Computed values

- LiCa2Ag3 (P-3m1): PBE (remark: doubtful: the cell and its end members may not have kept one structure) mixing enthalpy with respect to Pm-3m LiAg and Pm-3m CaAg 41.58 meV atom⁻¹